According to r2SCAN+D3(BJ), Cu2ZrCl6 (R-3, rhombohedral) has a ΔHf of -1.4 eV/atom.
At the r2SCAN+D3(BJ) level, MgCdZnS3 (Cm, monoclinic) shows a ΔHf of -1.2 eV/atom.